Calculated properties

DFT-PBEsol predicts that hexagonal Ta4SnC2Te (P-6m2) has a DOS within ~0.2 eV of E_F of 0.479 states/eV per atom.